Ba1 Mo1 S3 (space group P6₃/mmc, #194) by LDA -> net magnetization 0.24 μB/atom